Calculated properties

When C on O's site with added F near the interface of amorphous HfO2 on amorphous InGaZnO4 (6.1 Å into the amorphous InGaZnO4 from interface 1) is calculated with HSE (remark: one site in one model; this method missed its lab check), the C-13 A_iso for the atom with the most unpaired spin in the +4 charge state is 552.3 MHz.

We ran HSE on a Si vacancy near the interface of SiO2 on 4H-SiC(1-100) (1.9 Å into the 4H-SiC from interface 1, at a site bonded to 4 C) (remark: one site in one model; this method missed its lab check) and found that its C-13 A_iso for the atom with the most unpaired spin in the -1 charge state is 65.4 MHz.

We ran HSE on C_O-H complex near the a-SiO2/a-InGaZnO4 interface (4.0 Å from interface 1 on the amorphous InGaZnO4 side) (remark: one site in one model; the passivant doesn't stay bonded at the defect; its depth differs with its charge; this method missed its lab check) and found that its C-13 A_iso for the atom with the most unpaired spin in the +6 charge state is 143.7 MHz.

We ran HSE on C on O's site with added H near the interface of amorphous Al2O3 on amorphous InGa3Zn2O8 (5.9 Å into the amorphous InGa3Zn2O8 from interface 1) (remark: one site in one model; the passivant doesn't stay bonded at the defect; this method missed its lab check) and found that its C-13 A_iso for the atom with the most unpaired spin in the +4 charge state is 107.2 MHz.